First-principles data

- second intermediate in the aqueous cleavage of the Si-O bond of Si(OH)3-OH by HF, 3 further explicit waters, etchant at 1 mol/L, associative path; at this point: adduct: B3LYP-D4/C-PCM Si(central)–O(leaving) bond length 1.857 Å, silicon–fluorine distance in the new bond 1.712 Å, ∠(new bond, bond to LG) 179 °